Computed values

Within PBEsol, niobium atoms randomly occupying copper lattice sites in Cu (Fm-3m) (N_defects/N_sites = 2.9/100) is found to have a closest Nb···Nb contact of 2.57 Å, a smallest separation between any niobium atom and its nearest copper neighbour of 2.54 Å and a closest Cu···Cu contact of 2.43 Å.